Simulation summary

Within PET-OMAD-S (machine-learned potential), S-site Cl in shandite-type Pb2Rh3S2 (1 in 8) is found to have a substitution energy of 0.45 eV.

Within r2SCAN, Y2Ni2Ge in Immm is found to have a volume of 18.1 Å³/atom.

Within LDA+U, a MnLi2O2F(010) slab in Cc (4.4 Å film) (remark: doubtful: it includes the strain energy of another functional's geometry) is found to have a surface energy of 1.79 J/m2.

Mn-site Cd in manganese monosulfide (MnS) in R-3m (1 in 14) was studied in PBE, where its substitution energy equals 0.36 eV.